Computed values

- V4SnC2Sb (P-6m2): r²SCAN V 3d PDOS per atom integrated over occupied states 3.9, occupied V 3d band centre relative to EF -2.53 eV, Sn 5s PDOS per atom integrated over occupied states 1.4, occupied Sn 5s band centre relative to EF -7.84 eV, Sn 5p PDOS per atom integrated over occupied states 2.8, occupied Sn 5p band centre relative to EF -3.81 eV
- NbVPd (P-1): r²SCAN Nb 4d PDOS per atom integrated over occupied states 4.3, occupied Nb 4d band centre relative to EF -2.08 eV, V 3d PDOS per atom integrated over occupied states 3.9, occupied V 3d band centre relative to EF -1.45 eV, Pd 4d PDOS per atom integrated over occupied states 9.2, occupied Pd 4d band centre relative to EF -3.56 eV
- AgHgRhF6 (P-31c): r²SCAN F 2p PDOS per atom integrated over occupied states 5.6, occupied F 2p band center relative to the valence band maximum -4.65 eV
- Ti8NbBi2 (C2/m): r²SCAN Ti 3d PDOS per atom integrated over occupied states 2.9, occupied Ti 3d band centre relative to EF -1.25 eV, Nb 4d PDOS per atom integrated over occupied states 4.5, occupied Nb 4d band centre relative to EF -1.57 eV, Bi 6s PDOS per atom integrated over occupied states 1.6, occupied Bi 6s band centre relative to EF -12.00 eV
- C14H15BrO3 (P2_1): r2SCAN+rVV10 C 2p PDOS per atom integrated over occupied states 2.8, occupied C 2p band center relative to the valence band maximum -4.47 eV, H 1s PDOS per atom integrated over occupied states 0.7, occupied H 1s band center relative to the valence band maximum -4.74 eV, O 2p PDOS per atom integrated over occupied states 4.5, occupied O 2p band center relative to the valence band maximum -3.79 eV
- Ti5CuIn4 (P4/mmm): r²SCAN In 5p PDOS per atom integrated over occupied states 2.5, occupied In 5p band centre relative to EF -3.15 eV
- Cs3Cd2InBr8 (P-3m1): r2SCAN+rVV10 Cs 5p PDOS per atom integrated over occupied states 6.0, occupied Cs 5p band center relative to the valence band maximum -8.23 eV, Cd 4d PDOS per atom integrated over occupied states 10, occupied Cd 4d band center relative to the valence band maximum -8.34 eV, In 5s PDOS per atom integrated over occupied states 1.9, occupied In 5s band center relative to the valence band maximum -2.49 eV
- LiFe(PO4)(OH) (P-1): r2SCAN+U O 2p PDOS per atom integrated over occupied states 5.1, occupied O 2p band center relative to the valence band maximum -2.91 eV
- MnSb2F12 (P-1): r2SCAN+U+rVV10 Mn 3d PDOS per atom integrated over occupied states 5.1, occupied Mn 3d band center relative to the valence band maximum -1.34 eV, Sb 5s PDOS per atom integrated over occupied states 0.6, occupied Sb 5s band center relative to the valence band maximum -8.86 eV, Sb 5p PDOS per atom integrated over occupied states 0.8, occupied Sb 5p band center relative to the valence band maximum -5.50 eV
- CsLuZnS3 (Cmcm): r2SCAN+rVV10 Cs 5p PDOS per atom integrated over occupied states 6.0, occupied Cs 5p band center relative to the valence band maximum -7.64 eV, Lu 5d PDOS per atom integrated over occupied states 2.0, Lu 4f PDOS per atom integrated over occupied states 14, occupied Lu 4f band center relative to the valence band maximum -3.69 eV, Zn 3d PDOS per atom integrated over occupied states 10
- CsAg2Br2Cl (Cmcm): r2SCAN+rVV10 Cl 3p PDOS per atom integrated over occupied states 5.6, occupied Cl 3p band center relative to the valence band maximum -2.57 eV
- GdMo4C4 (I4/m): r²SCAN Gd 5d PDOS per atom integrated over occupied states 2.0, Gd 4f PDOS per atom integrated over occupied states 7.1, occupied Gd 4f band centre relative to EF -5.06 eV, Mo 4d PDOS per atom integrated over occupied states 5.0, occupied Mo 4d band centre relative to EF -3.69 eV, C 2p PDOS per atom integrated over occupied states 3.1